[DFT (LDA)] an NbOI2-type monolayer of NbOClI (Cl above, I below), relaxed from a polar start (remark: not checked against measurements; it has no polar well): cell length along the metal-oxygen chain axis = 3.822 Å, halogen-bridged lattice constant = 7.053 Å, thickness t between the top and bottom planes of atoms = 4.18 Å, metal–metal dimerization (long minus short M–M distance across the halogen bridges) = 1.042 Å, V(top vacuum) − V(bottom vacuum) = -0.999 V
[DFT (r2SCAN)] monolayer of NbOI₂-type NbOClBr (Cl and Br on alternate bridges, with the metals paired across Cl), optimized after seeding polar displacements (remark: not checked against measurements): cell length along the metal-oxygen chain axis = 3.883 Å, halogen-bridged lattice constant = 6.907 Å, thickness t between the top and bottom planes of atoms = 3.90 Å, metal–metal dimerization (long minus short M–M distance across the halogen bridges) = 1.030 Å, in-plane 2D electric polarization = 150 pC/m, cation effective charge over the full polar displacement = 9.6 e
[DFT (LDA)] an NbOI2-type monolayer of TiOF2, relaxed from a polar start (remark: not checked against measurements; the polar form is unstable; another form is lower than the polar one): cell length along the metal-oxygen chain axis = 3.697 Å, halogen-bridged lattice constant = 6.018 Å, thickness t between the top and bottom planes of atoms = 2.46 Å, metal–metal dimerization (long minus short M–M distance across the halogen bridges) = 0.000 Å, in-plane 2D electric polarization = 218 pC/m, cation effective charge over the full polar displacement = 9.8 e